Calculated properties

| Crystal | Symmetry | Case | Method | Remark | Result |
|---|---|---|---|---|---|
| ScHf2Si2 | P4/mbm, no. 127 | - | r²SCAN | - | D(E) averaged from about 0.4 eV below to about 0.4 eV above E_F 0.749 states/eV per atom |
| Nb3S | C2, no. 5 | Ta-for-Nb substitution (4-fold site), 1 in 24 | SOGGA | - | D(E) averaged from about 0.4 eV below to about 0.4 eV above E_F 0.635 states/eV per atom |
| Nb6NiAu | Pm-3, no. 200 | Pt-for-Ni substitution, 1 in 4 | GGA-PBEsol | - | D(E) averaged from about 0.4 eV below to about 0.4 eV above E_F 1.135 states/eV per atom |
| Pd5HgP | P4/mmm, no. 123 | Au-for-Hg substitution, 1 in 4 | LDA (VWN) | - | D(E) averaged from about 0.4 eV below to about 0.4 eV above E_F 0.478 states/eV per atom |
| Ti2PdAl8 | P4/mmm, no. 123 | - | r2SCAN+rVV10 | - | D(E) averaged from about 0.4 eV below to about 0.4 eV above E_F 0.453 states/eV per atom |
| Zr4InSiC2 | P-6m2, no. 187 | - | HSE06 | - | D(E) averaged from about 0.4 eV below to about 0.4 eV above E_F 0.292 states/eV per atom |
| WTiMo2Se7S | P1 | middle pair | GFN1-xTB (tight binding) | doubtful: it relaxed to a cell whose proportions differ from the given one's by over 8% | D(E) averaged from about 0.4 eV below to about 0.4 eV above E_F 0.447 states/eV per atom; pair interaction energy (negative = attractive) -0.013 eV |
| Ba5Au2Ga | I4/mcm, no. 140 | neutral Ba-site vacancy (8-fold site), 32-atom cell | BEEF-vdW | - | D(E) averaged from about 0.4 eV below to about 0.4 eV above E_F 1.033 states/eV per atom |